DFT results

Crystal & Symmetry & Method & Remark & Calculated band-gap energy [eV] \\
\hline
Hg₂RhV₂S₆ & C2/m, #12 & hybrid DFT (HSE06) & - & 0.00 \\
Ba₁₂Cl₅F₁₉ & P6̄2m, #189 & hybrid DFT (HSE06) & - & 7.45 \\
BaHo₂S₄ & Pnma, #62 & hybrid DFT (HSE06) & 4f levels left out & 2.58 \\
LaZrTa3O11 & C2 & hybrid DFT (HSE06) & - & 4.96 \\
Hf₆CoPt₂ & Amm2, #38 & DFT (r2SCAN) & - & 0.00 \\
Cs₂Rb₂HgP₂ & R3̄m, #166 & r2SCAN+rVV10 & - & 1.07 \\
ScPdP & P21/m & DFT (r2SCAN) & - & 0.00 \\
KHgAsCl₆ & P312, #149 & r2SCAN+rVV10 & - & 2.98 \\
FeRhTeO6 & P42nm & hybrid DFT (HSE06) & - & 2.43 \\
Au₂Cl₁₃ & P1̄, #2 & hybrid DFT (HSE06) & - & 0.09 \\
KFe(HSO₄)(SO₄)·2H₂O & P1, #1 & r2SCAN+U & - & 3.55 \\
half-Heusler TaCoSn & F4̄3m, #216 & DFT (r2SCAN) & - & 1.21 \\
SrIn₂Bi₂ & Cmcm, #63 & r2SCAN+rVV10 & - & 0.00 \\
Hf2FeCoIr2Ga2 & P-4m2 & DFT (r2SCAN) & - & 0.00 \\
K₂PbSeS & P2₁/m, #11 & r2SCAN+rVV10 & - & 1.45 \\
Cs₂Ni₃CoF₁₂ & C2/m, #12 & hybrid DFT (HSE06) & - & 0.00 \\